Simulation summary

Compound, Symmetry, Case, Functional, Result
gadolinium lutetium oxide (GdLuO3), R3c, -, r²SCAN, calculated density 8.81 g/cc; decomposition energy (negative if stable) 41 meV/atom; cohesion energy 7.12 eV atom⁻¹
intermetallic TaZn2, Fd-3m, (331)-oriented surface, r2SCAN+rVV10, surface energy σ 2.58 J m-2
KLaAlNbO6, F-43m, -, r²SCAN, clamped-ion permittivity ε∞ computed with the r2SCAN functional 4.62
MoTe3O9, P31c, (10-12)-oriented surface, r2SCAN+rVV10, surface energy σ 0.54 J m-2